{"compound": "IrPt2Cu3", "space_group": "Pmmm, No. 47", "system": "lattice parameters set to CoPt2Cu3 values", "method": "SevenNet-l3i5 (machine-learned potential)", "compression modulus [GPa]": 295}
{"compound": "Sc2Ti2BiSb", "space_group": "I4mm", "method": "r2SCAN", "remark": "without LO-TO splitting", "highest optical phonon frequency at Γ [cm-1]": 258}
{"compound": "Au2SiS2Se", "space_group": "Imm2, No. 44", "method": "PET-OMAD-S (machine-learned potential)", "volume [A^3/atom]": 21}
{"compound": "Ga7P3AsSb3", "space_group": "Imm2, No. 44", "method": "PET-OMAD-S (machine-learned potential)", "remark": "without LO-TO splitting", "highest optical phonon frequency at Γ [cm-1]": 242}
{"compound": "KMnCl3", "space_group": "Pm-3m", "system": "-1% biaxial strain in the (111) plane", "method": "PBEsol+U", "calculated band gap [eV]": 4.1}
{"compound": "CuMoF6", "space_group": "P3, No. 143", "method": "CHGNet 0.3.0 (machine-learned potential)", "volume [A^3/atom]": 14}
{"compound": "SrScAg2Ga2", "space_group": "P-3m1", "system": "+0.75% uniaxial strain along [0001]", "method": "r2SCAN-L", "calculated band gap [eV]": 0.0}
{"compound": "SnNBr", "space_group": "R-3m, No. 166", "method": "LDA", "remark": "doubtful: the cell is unstable against strain in DFT", "compression modulus [GPa]": 58}
{"compound": "CdI2", "system": "free-standing 2D crystal", "method": "PBEsol", "formation energy [eV per atom]": -0.8}
{"compound": "SnPbCd2Br4I4", "space_group": "P-1, No. 2", "system": "+1.5% (100) biaxial strain", "method": "rVV10", "me* [m₀]": 0.33}
{"compound": "NbPt2", "space_group": "Fd-3m, No. 227", "method": "PBEsol", "formation energy [eV per atom]": -0.3}
{"compound": "NbCo2Pb", "space_group": "Fm-3m, No. 225", "method": "rMGGAC", "calculated band gap [eV]": 0.0}
{"compound": "BaYPdNiO5", "space_group": "P4mm, No. 99", "system": "under 5 GPa pressure", "method": "PBEsol+DMFT", "largest long-lived d-shell local moment in the paramagnetic state [μB]": 0.841, "largest instantaneous d-electron local moment [μB]": 1.489, "mass enhancement m*/m": 3.134}
{"compound": "Co3CuNi4", "space_group": "P2/m, No. 10", "method": "r2SCAN", "density of states within about 0.2 eV of the Fermi energy [states/eV per atom]": 0.862, "spin polarisation in the vicinity of the Fermi level [%]": -67.78, "maximum atom-resolved spin moment [μB]": 1.972}
{"compound": "C6H10O3", "space_group": "P32, No. 145", "system": "under 8 GPa pressure", "method": "HSE06+D3(BJ)", "calculated direct band gap [eV]": 6.120}
{"compound": "face-centered tetragonal In", "system": "ε_[001] = +3%, uniaxial", "method": "PBEsol", "remark": "doubtful: the k-mesh, or the interpolation on it, may be too coarse", "ΔE vs. the undeformed cell [meV atom⁻¹]": 2.724, "longitudinal stress in uniaxial tension (+) or compression (−) [GPa]": 1.115}
{"compound": "Pb3Hg4Se2Te5", "space_group": "R3m", "method": "PBEsol+D3(BJ)", "me* [m₀]": 0.09}
{"compound": "SrCd2YTe4", "space_group": "Imma, No. 74", "system": "ordering with Imma symmetry, 62% of pairs unlike", "method": "HSE06", "remark": "doubtful: it includes the strain energy of another functional's geometry", "relative energy vs. P2/m ordering [meV atom⁻¹]": -1.360}
{"compound": "U4B3C5", "space_group": "Pmm2", "system": "+3.6% uniaxial strain along [100], other dimensions held", "method": "PET-MAD-S 1.6 (machine-learned potential)", "ΔE vs. the undeformed cell [meV atom⁻¹]": 12.33, "longitudinal stress in uniaxial tension (+) or compression (−) [GPa]": 9.370}
{"compound": "Sc6AlSn", "space_group": "P4/mmm, No. 123", "system": "[001], [100] shear strain component = +1.5%", "method": "r2SCAN", "density of states within about 0.2 eV of the Fermi energy [states/eV per atom]": 1.698, "ΔE vs. the undeformed cell [meV atom⁻¹]": 0.842, "shear stress [GPa]": 0.777}
{"compound": "CaTiPb2O6", "space_group": "F-43m, No. 216", "system": "lattice parameters set to CaZrPb2O6 values", "method": "PBEsol", "strong-absorption onset (α = 10 μm⁻¹) [eV]": 2.520, "reflectance (589 nm) [%]": 28.05, "refractive index at 589 nm": 3.248, "k at 589 nm": 0.100, "refractive index at 193 nm": 1.735, "k at 193 nm": 1.837}
{"compound": "Co2BiSbO6", "space_group": "R-3, No. 148", "system": "NM calculation", "method": "MS0", "remark": "doubtful: it includes the strain energy of another functional's geometry", "energy relative to the ferromagnetically initialized state [meV per Co atom]": -7.15}
{"compound": "ScB2", "space_group": "Cmcm", "method": "HSE06", "remark": "doubtful: it includes the strain energy of another functional's geometry", "formation energy [eV per atom]": -0.4, "measured": "ScB2 (P6/mmm): formation enthalpy -63.3 kcal/mol, or -0.915 eV/atom (298 K)"}
{"compound": "Mn2B2Ge", "space_group": "Cmmm, No. 65", "method": "PBEsol+DMFT", "largest long-lived d-shell local moment in the paramagnetic state [μB]": 0.771, "largest instantaneous d-electron local moment [μB]": 2.004, "mass enhancement m*/m": 2.004}